Simulation summary

## indium gallium oxide (amorphous, 3 In per 1 Ga), In atom (bonded to 5 O at 2.08 to 2.25 Å), non-defective cell, melt-quench realization 7
HSE06 on r2SCAN geometries results
remark: such values missed their lab check, which had only other elements; a learned potential made the glass
quadrupole coupling C_Q of ¹¹⁵In: 330 MHz